DFT results

monoclinic HfO2 [P21/c], missing Hf atom (VHf), charge -3, spin 1/2, about C1 symmetry, nucleus: Hf with 7 O at 1.95 to 2.28 Å, 4.65 Å from the atom with the most spin
functional: HSE06
remark: this charge is never the stable one; the isotropic part lacks core polarization
¹⁷⁷Hf principal hyperfine coupling constant (smallest in magnitude): 1.30 MHz
¹⁷⁷Hf A-tensor eigenvalue of intermediate magnitude: 1.32 MHz
¹⁷⁷Hf principal hyperfine coupling constant (largest in magnitude): 2.08 MHz